## 4H-SiC (space group P63mc), -1.5% biaxial strain in the (10-10) plane
DFT (PBE) results
conduction-band effective mass: 0.35 m₀
observed: unstrained SiC (4H, P63mc): electron mass 0.4 m_e (per valley with 3 valleys, used for Richardson constant on (0001))

## rock-salt OZn, ε_biax = +1.6% in the (001) plane
RPBE results
conduction-band effective mass: 0.20 m₀
observed: unstrained OZn (hexagonal, P63mc): electron mass 0.27 m_e (300 K)

## monoclinic CdO8W2Zn (space group P2), +3% (100) biaxial strain, out-of-plane dimension fixed
DFT (PBE) results
conduction-band effective mass: 1.82 m₀

## BaPbSn2O6 (space group P4/mmm)
DFT (PBEsol) results
conduction-band effective mass: 0.22 m₀